Computed values

Ag$_{3}$TeSe$_{3}$Br (R3m), Bi$_{\mathrm{Se}}$ defect, 1 in 12 / r2SCAN+D4 / net spin moment of the cell: 1 μB / largest spin moment on one atom: 0.335 μB
cubic perovskite MnCsCl$_{3}$, O$_{\mathrm{i}}^{0}$ defect, 30-atom cell / DFT-PBEsol / net spin moment of the cell: 0.000 μB / largest spin moment on one atom: 4.312 μB
monoclinic LaTaO4 (P21/c), Pb substituting for Ta, 12.5% Pb / r2SCAN+rVV10 / net spin moment of the cell: 1 μB / largest spin moment on one atom: 0.439 μB
AgRbH$_{2}$Br$_{4}$ (I222), O$_{\mathrm{Br}}$ defect, 1 in 16 / DFT-r2SCAN / net spin moment of the cell: 1 μB / largest spin moment on one atom: 0.316 μB